1. Si(110), with one H on each top Si atom, (cyclopentadienyl)tris(dimethylamido)hafnium adsorbed, 1.25 nm² cell: rev-vdW-DF2//r2SCAN+rVV10 (remark: not checked against measurements) adsorption energy of the intact molecule, negative when bound -0.59 eV